First-principles data

NiWO4 [#13], Fe replacing W (Fe_{W}), 1 in 4 by r2SCAN (remark: not the ground state) -> cell spin magnetic moment 10 μB, maximum local spin moment 2.565 μB
scheelite-type YVO4, Ag replacing Y (Ag_{Y}), 1 in 4 by optB88-vdW -> cell spin magnetic moment 2 μB, maximum local spin moment 0.586 μB
Na2CoF2Cl2 [#12], Se replacing Cl (Se_{Cl}), 1 in 8 by PBEsol (remark: doubtful: the moment doesn't fit the electron count, so bands are partly filled on this k-mesh) -> cell spin magnetic moment 12.34 μB, maximum local spin moment 2.576 μB
ordered MoS0.5Te1.5 [#187], neutral native S interstitial (S_{i}), 48-atom cell by LDA -> cell spin magnetic moment 0.000 μB, maximum local spin moment 0.000 μB
Si6C5Ge [#21], neutral missing Si atom (v_{Si}) (4-fold site), 48-atom cell by r2SCAN -> cell spin magnetic moment 2 μB, maximum local spin moment 0.388 μB
FrNa2P [#59], neutral missing Fr atom (v_{Fr}), 32-atom cell by r²SCAN+D4 -> cell spin magnetic moment 1 μB, maximum local spin moment 0.139 μB
NaNiAsO4 [#148], Cl replacing O (Cl_{O}) (3-fold site), 1 in 24 by r2SCAN -> cell spin magnetic moment 11 μB, maximum local spin moment 1.692 μB
Li4Mn2Br7Cl [#44], far pair by PBEsol -> cell spin magnetic moment 20 μB, maximum local spin moment 4.466 μB, E(pair) − E(isolated defects) -0.002 eV
Sr2MnS2F2 [#115], In replacing Mn (In_{Mn}), 1 in 4 by r²SCAN+rVV10 -> cell spin magnetic moment 4.074 μB, maximum local spin moment 4.281 μB
wolframite-type MgWO4, Ni replacing Mg (Ni_{Mg}), 1 in 8 by r²SCAN+rVV10 -> cell spin magnetic moment 2 μB, maximum local spin moment 1.677 μB
sodalite-type Cd4Al6O12S, neutral Cd on the Al site (Cd_{Al}), 46-atom cell by LDA -> cell spin magnetic moment 0.999 μB, maximum local spin moment 0.134 μB
ordered CdS0.25Te0.75 [#31], Sb replacing Cd (Sb_{Cd}) (site 3 of 3), 1 in 16 by PBEsol (remark: doubtful: the moment doesn't fit the electron count, so bands are partly filled on this k-mesh) -> cell spin magnetic moment 0.750 μB, maximum local spin moment 0.232 μB
Ca2AsI [#156], Sn replacing As (Sn_{As}), 25% Sn by mBJ -> cell spin magnetic moment 1 μB, maximum local spin moment 0.450 μB
ZnCdSSe [Pmm2], boron at the zinc position (site 2 of 3), 1 in 6 by PBEsol (remark: doubtful: the k-mesh, or the interpolation on it, may be too coarse) -> cell spin magnetic moment 0.125 μB, maximum local spin moment 0.026 μB
BaOsO3 [#221], Ru replacing Os (Ru_{Os}), 1 in 7 by HSE06 -> cell spin magnetic moment 14 μB, maximum local spin moment 1.215 μB
Cu2Ga2S3Te [#5], As replacing S (As_{S}) (site 1 of 2), 1 in 12 by TASK (remark: doubtful) -> cell spin magnetic moment 0.325 μB, maximum local spin moment 0.055 μB
Sr2PbO4-type Cd2SnO4, neutral missing Sn atom (v_{Sn}), 28-atom cell by r²SCANh -> cell spin magnetic moment 4 μB, maximum local spin moment 0.749 μB
NiAl2O4 [I41/amd], Co substituting for Ni, 1 in 4 by HSE06 -> cell spin magnetic moment 9 μB, maximum local spin moment 2.685 μB
Na2NiPbO4 [#10], F replacing O (F_{O}) (next to 3 Na, 2 Ni and 1 Pb), 6.25% F by r2SCAN -> cell spin magnetic moment 8.944 μB, maximum local spin moment 1.686 μB
orthorhombic BeSiN2 [Pna21], Ga substituting for Be, 1 in 8 by r²SCAN+D3(BJ) -> cell spin magnetic moment 1 μB, maximum local spin moment 0.075 μB
CsAcS2 [#166], As replacing S (As_{S}), 1 in 14 by PBEsol -> cell spin magnetic moment 1 μB, maximum local spin moment 0.567 μB
Ca3Lu4O9 [#146], neutral native Lu interstitial (Lu_{i}), 32-atom cell by r²SCAN+rVV10 (remark: doubtful: the moment doesn't fit the electron count, so bands are partly filled on this k-mesh) -> cell spin magnetic moment 2.875 μB, maximum local spin moment 0.255 μB
delta-LiAlO2, neutral missing Al atom (v_{Al}), 40-atom cell by revTPSS -> cell spin magnetic moment 3 μB, maximum local spin moment 0.522 μB
AgMnInTe3 [#1], neutral missing Ag atom (v_{Ag}), 36-atom cell by PBEsol (remark: doubtful) -> cell spin magnetic moment 0.158 μB, maximum local spin moment 4.154 μB
Mn3PtS8 [#166], neutral Pt on the S site (Pt_{S}) (next to 3 Mn), 24-atom cell by r²SCAN+rVV10 -> cell spin magnetic moment 18 μB, maximum local spin moment 3.163 μB
stannite Cu2HgSnSe4 [I-42m], Be substituting for Sn, 1 in 4 by LDA -> cell spin magnetic moment 0.001 μB, maximum local spin moment 0.000 μB
MgCd3S3Se [#8], neutral missing Cd atom (v_{Cd}) (next to 2 S and 2 Se), 48-atom cell by r²SCAN+rVV10 (remark: doubtful: the moment doesn't fit the electron count, so bands are partly filled on this k-mesh) -> cell spin magnetic moment 1.859 μB, maximum local spin moment 0.332 μB
double perovskite NaLa2RuO6, Mg replacing Na (Mg_{Na}), 1 in 4 by r2SCAN (remark: not the ground state) -> cell spin magnetic moment 11 μB, maximum local spin moment 1.717 μB
CdFe2O4 [#141], neutral native O interstitial (O_{i}), 28-atom cell by r2SCAN -> cell spin magnetic moment 0.000 μB, maximum local spin moment 4.032 μB
CuB4O7 [#63], Al replacing B (Al_{B}) (site 2 of 2), 1 in 16 by SOGGA -> cell spin magnetic moment 4 μB, maximum local spin moment 0.649 μB
GaAlB2N4 [P3m1], Pb substituting for Ga (site 2 of 2), 12.5% Pb by PBEsol+SOC -> cell spin magnetic moment 0.999 μB, maximum local spin moment 0.258 μB, largest single-atom μ_orb (magnitude) 0.000 μB
delafossite ScCuO2 [#166], Se replacing Cu (Se_{Cu}), 1 in 7 by BEEF-vdW -> cell spin magnetic moment 0.999 μB, maximum local spin moment 0.274 μB